Calculated properties

* α-cristobalite SiO2(101) surface with 2.4 OSi(CH3)3 and 2.4 OH groups per nm², surface C atom (bonded to 3 H, and to C of the adsorbate; 0.2 Å above the adsorbate-free surface's top heavy atom) beside reacted HCHO (turned into C2H5O (with CH3 from the slab, on Si)), coverage 0.61 per nm²: r2SCAN+rVV10 (remark: one of several forms of this termination; other products may be lower) C-H bond distance 1.09 angstrom, C–C_ads bond length 1.51 angstrom
* ZnO(0001) (wurtzite, hydroxylated, 5.6 bridging OH/nm²), C atom (bonded to H and 2 C; one of 4 alike) of intact adsorbed HfCp(NMe2)3, coverage 0.92 per nm²: r2SCAN+rVV10 (remark: the slab has an unscreened polarization field; partly dissociated, with a bond stretched by over 18%; a bond of the surface opens) C-H bond distance 1.08 angstrom, length of the shortest carbon–carbon bond 1.39 angstrom, maximum bond distance r_max(C–C) 1.42 angstrom, z − z(top heavy atom of the adsorbate-free surface) 3.3 angstrom
* amorphous Al2O3 with 7.2 OH groups/nm², C atom (bonded to H, 2 C and Mg; one of 2 alike) of adsorbed MgCp2 (with a ligand detached from its metal), coverage 0.90 per nm²: r2SCAN+rVV10 (remark: one small patch, and a learned potential made the glass; the surface is metastable, as it has a lower form; partly dissociated, with a bond stretched by over 18%; a bond of the surface opens) C-H bond distance 1.08 angstrom, length of the shortest carbon–carbon bond 1.41 angstrom, maximum bond distance r_max(C–C) 1.44 angstrom, C-Mg bond distance 2.47 angstrom, z − z(top heavy atom of the adsorbate-free surface) 0.3 angstrom
* bare Cu(111) surface, C atom (bonded to 3 H and O; one of 3 alike) of intact adsorbed SiPh(OMe)3, coverage 0.67 per nm²: r2SCAN+rVV10 C-H bond distance 1.09 angstrom, C-O bond distance 1.44 angstrom, z − z(top heavy atom of the adsorbate-free surface) 3.1 angstrom